Simulation summary

* SiIN(CH3)2 adsorbed on Si-terminated tetragonal MoSi2(112): rev-vdW-DF2 (remark: some starts fell apart, so it may be short-lived) shortest adsorbate-to-substrate N–Si bond distance 1.98 Å, minimum Si-Si bond length between adsorbate and surface 2.30 Å, shortest adsorbate-to-substrate Si–Mo bond distance 2.45 Å, maximum C–N bond distance in the adsorbate 1.49 Å, r(N–Si) within the adsorbate 1.88 Å, r(Si–I) within the adsorbate 2.51 Å
* H interstitial in amorphous In-Ga-Zn-O (In:Ga:Zn = 5:1:6), mean over sites: HISS (remark: a learned potential made the glass; not checked against measurements) lowest single-step proton hopping barrier between O atoms, charge state +1 0.69 eV